Calculations on an O atom (bonded to 3 In at 2.03 to 2.18 Å) in amorphous form of In₂O₃ (sample 2, generated by quenching, no defect introduced) with HSE06 on r2SCAN geometries (remark: such values missed their lab check; a learned potential made the glass) yield a ¹⁷O C_Q of 6.31 MHz.

Calculations on an O atom (bonded to 1 In, 1 Ga and 2 Zn; 3.50 Å from the defect) at an O vacancy holding one H (charge -1; as H on metal; the missing O was bonded to 1 In, 1 Ga and 1 Zn; nearest metals In at 1.7 Å, Ga at 1.8 Å, Zn at 2.1 Å, Zn at 2.8 Å and Ga at 3.1 Å) in amorphous InGaZnO4 (cooled at 3 K/ps) with HSE06 on r2SCAN geometries (remark: such values missed their lab check; a learned potential made the glass; metals trap two of the electrons, and in HSE06 such forms are almost never as stable as charge +1) yield a ¹⁷O C_Q of -1.61 MHz.

Calculations on an O atom (bonded to 2 In and 1 Ga; 3.14 Å from the defect) at interstitial H (charge +1; as a hydroxyl; nearest metals Ga at 2.6 Å, In at 2.6 Å, In at 2.6 Å, In at 3.0 Å and Zn at 3.2 Å) in amorphous phase of In-Ga-Zn-O with 3:1:1 cation stoichiometry with HSE06 on r2SCAN geometries (remark: such values missed their lab check; a learned potential made the glass) yield a ¹⁷O C_Q of 5.45 MHz.

With HSE06 on r2SCAN geometries, we obtain for an O atom (bonded to 4 In at 2.10 to 2.32 Å) in amorphous In-Ga-Zn oxide (In:Ga:Zn = 3:1:2) (defect-free, quenched sample 7) (remark: such values missed their lab check; a learned potential made the glass; the sign means little, as η is near 1) a ¹⁷O C_Q of -1.87 MHz.

Calculations on an O atom (bonded to 1 In and 3 Ga at 1.86 to 2.32 Å) in amorphous InGaO_x (In/Ga = 1/5) (sample 2, generated by quenching, no defect introduced) with HSE06 on r2SCAN geometries (remark: such values missed their lab check; a learned potential made the glass) yield a ¹⁷O C_Q of -2.74 MHz.

With r2SCAN with semicore states, we obtain for an O atom (bonded to 2 In and 2 Ga at 1.94 to 2.42 Å) in amorphous InGaO_x (In/Ga = 1/1) (sample 1, generated by quenching, no defect introduced) (remark: such values missed their lab check; a learned potential made the glass) a ¹⁷O C_Q of 2.99 MHz.

With r2SCAN meta-GGA, we obtain for an O atom (bonded to 3 In and 1 Ga at 1.87 to 2.55 Å) in amorphous In-Ga-Zn oxide (In:Ga:Zn = 2:2:1) (defect-free, quenched sample 3) (remark: such values missed their lab check; a learned potential made the glass) a ¹⁷O C_Q of 3.99 MHz and a η (EFG) of 0.88.